DFT results

r²SCAN+rVV10 gives the band of the Ga-O stretch of O bonded to Ga and Zn (mixed with the motion of the slab's own bonds; Zn-O stretch of O bonded to Ga and Zn; one mode per cell) at the reacting site after the step O-H* + O-ZnEt* → (O)2Zn* + C2H6 (earlier: ZnEt2 binds at O-H and loses Et as C2H6) on amorphous InGaZnO4 with 6.9 OH per nm² (1.2 nm² cell) (remark: not checked against measurements; one small patch, and a learned potential made the glass; the product may have lower forms) an integrated IR absorption intensity per cell, polarised along the surface normal of 24 km/mol.
r2SCAN gives a Zn atom (bonded to 4 O; 3.06 Å from the defect) at interstitial H (charge +1; as a hydroxyl; nearest metals Zn at 2.4 Å, Zn at 2.6 Å, Zn at 3.1 Å, Ga at 3.1 Å and Zn at 3.1 Å) in amorphous Ga-Zn-O with Ga:Zn = 1:5 (remark: not checked against measurements; a learned potential made the glass; without the cell's charged background, about 0.2 eV higher per unit of positive charge; with the core hole its sign may differ) an initial-state Zn 1s binding energy relative to the average for zinc in the defect-free film of 0.00 eV and an initial-state Zn 1s core-level binding energy shift relative to the same atom in the defect-free structure of 0.12 eV.
r²SCAN+rVV10 on rev-vdW-DF2 geometries gives an ordered monolayer of the thiol C12H10S (R-SH → RS* + ½ H2, R = biphenyl-4-yl) on bare NiAl(110) (4.33 molecules per nm², 2 per cell) (remark: not checked against measurements) a monolayer formation energy per molecule from the uncoated substrate and the vapor (negative values favorable) of -2.00 eV and a work function of the surface without the monolayer of 4.86 eV.
r²SCAN on HSE06 geometries gives an Al substitutional on Ga neighboring a Zn substitutional on Ga in beta-gallium(III) oxide (space group No. 12) (charge 0, spin 1/2, on the Ga site with 4 O at a mean 1.84 Å and the Ga site with 6 O at a mean 2.00 Å, about C1 symmetry, nucleus: O with 1 Ga at 1.91 Å, 1 Al at 1.96 Å and 1 Zn at 2.03 Å, with the most spin) (remark: in a test radical the isotropic part was over 25% off the all-electron value) an isotropic ¹⁷O HFCC of -91.0 MHz and an A_dip(¹⁷O) (A∥ = A_iso + 2A_dip) of -97.0 MHz.
r²SCAN+rVV10 with PBEsol's Born charges and ε∞ predicts that perovskite PbTiO3 ((110) film at 0% biaxial strain, space group P1, pseudocubic axes a ≤ b, single domain at 0 K and fixed strain) (remark: this method missed its lab check; the cell is polar, so this may be a frozen ferroelectric's response) has a lowest eigenvalue of ε(0) of 27.4, an intermediate principal component of the diagonalized static dielectric tensor of 115 and a largest eigenvalue of the static dielectric tensor of 410.
LAK on r²SCAN geometries gives an O atom (bonded to 3 Ga at 1.86 to 1.94 Å) in amorphous In-Ga-Zn oxide (In:Ga:Zn = 2:3:1) (defect-free, quenched sample 4) (remark: such values missed their lab check; a learned potential made the glass) a ¹⁷O quadrupole coupling constant (C_Q) of 5.89 MHz.
HSE06 ΔSCF on r²SCAN geometries predicts that Al on Si's site next to F on O's site in HfSiO4 (space group I41/amd) (charge 0, atom: Al with 3 O at 1.70 Å and 1 F at 1.76 Å, part of the defect) (remark: such values missed their lab check, which had only other elements) has an Al 2p core-level shift with respect to Al_Si in the -1 charge state of 1.23 eV.
r²SCAN+rVV10 predicts that a cluster of 6 Nb atoms on α-cristobalite SiO2(101) terminated by 2.4 OSi(CH3)3 and 2.4 OH groups per square nanometer (remark: this method missed its lab check; reactions weren't searched for, so a lower one may exist) has a ΔE (surface-bond-breaking vs lowest-energy intact configuration) of -4.29 eV.
r2SCAN predicts that a Zn atom (bonded to 5 O; 3.64 Å from the defect) at an O vacancy with one H 2.0 Å away (charge -1; as H on metal; the missing O was bonded to 1 In, 1 Ga and 1 Zn; the metals nearest to the vacant site are Zn at 1.6 Å, Ga at 1.7 Å, In at 2.3 Å, Zn at 3.4 Å and In at 3.4 Å) in amorphous In-Ga-Zn oxide (In:Ga:Zn = 5:1:6) (remark: not checked against measurements; a learned potential made the glass; it may ionize in a larger cell; metals trap two of the electrons, and in HSE06 such forms are almost never as stable as charge +1; without the cell's charged background, about 0.2 eV higher per unit of positive charge; with the core hole its sign may differ) has an initial-state Zn 1s binding energy relative to the average for zinc in the defect-free film of -0.04 eV and an initial-state Zn 1s core-level binding energy shift relative to the same atom in the defect-free structure of -0.02 eV.
optB88-vdW//rev-vdW-DF2 gives CH3CH2I* → CH2CH2I* + H* on ethylbenzene-precovered Ru(0001) (1.3 molecules/nm²) (1.59 nm² cell, PhEt: ethylbenzene) (remark: the same calculation in rev-vdW-DF2 missed its lab check on clean surfaces' barriers; a reactant or product has no intact minimum; the clean surface's cell may differ in width; the clean surface's value is doubtful; further bonds break past the saddle) a ΔE_TS relative to the clean surface (gas-phase reference for both) of 0.19 eV.
r²SCAN ΔSCF on r²SCAN+rVV10 geometries gives a Co atom (in C2CoNO3; bonded to N and 2 C, and to N of the surface) of the adsorbed product of the step Co(CO)3(NO) → Co(CO)2(NO)* + CO on (0001)-oriented β-Si3N4 with surface concentrations of 6.0 × 10¹⁴ NH2/cm² and 6.0 × 10¹⁴ NH/cm² (adsorbate coverage of 0.67 per nm²) (remark: its lab check passed, but had no case like this; its calibration, in a metal, may not carry over; the product may have lower forms; less sure, as electrons probably drifted into a level that the hole pulls down; less sure for a transition metal in a compound) a Co 2p3/2 binding energy (referenced to the vacuum level of the adsorbate-free surface, calibrated to one measured line) of 784.62 eV.
r2SCAN predicts that H diffusion along the Σ5 (310)[001] symmetric tilt grain boundary in bcc W (remark: this method missed its lab check) has an energy change on segregation from the lowest-energy site in bulk W (negative if energetically favourable) of -1.03 eV.
PBEsol gives Sn_2 cluster supported on a MoTe2 monolayer (lowest-energy structure found, unreacted with the surface) (remark: the same calculation in r2SCAN+rVV10 missed its lab check) an energy gain per atom on clustering of isolated adatoms (positive if clustering is favourable) of 0.90 eV and a detachment energy of one atom to an isolated adatom of 1.79 eV.
RPBE gives Co migration along the Σ5 (310)[001] symmetric tilt grain boundary in fcc Cu (remark: the same calculation in r2SCAN missed its lab check) an activation energy Q for diffusion parallel to [001], incl. any defect formation of 0.69 eV, an activation energy Q for diffusion parallel to [1-30], incl. any defect formation of 1.09 eV, a change in diffusion activation energy from bulk to boundary (direction of lowest activation energy) of -1.16 eV and a ΔQ + E_seg for the direction of lowest activation energy, with ΔQ = Q_gb − Q_bulk of -1.18 eV.
DD-r²SCAN gives an In substitutional on Hf neighboring a Lu substitutional on Hf in monoclinic hafnia (spin state with total moment 0 μB for defect charge 0 and 1 μB for defect charge -1) (remark: one charge is never the lowest (negative U); such values missed their lab check) a photon energy of vertical emission on electron capture at charge 0, if radiative of 0.34 eV.
r²SCAN-D4/SMD//B3LYP-D4 predicts that water attack on cluster-modeled SnO (Sn(OH)-OSnOH) with Sn-O bond rupture in aqueous solution (hydrolysis pathway, in pure water, 3 extra water molecules treated explicitly) (remark: this method missed its lab check; rough, as its top isn't a saddle; the metal has fewer neighbors than in many solids, so may react far more easily than its film; the metal may hold too few waters; ωB97M-V's barriers on metals are below measured ones; forms with a further bridge, which can be much lower, were left out) has a ΔG‡(25 °C, largest rise from reactants or any earlier minimum) of 24.0 kJ/mol and a log10 of the Eyring rate constant per bond (s⁻¹) in pure water at 25 °C of 8.6.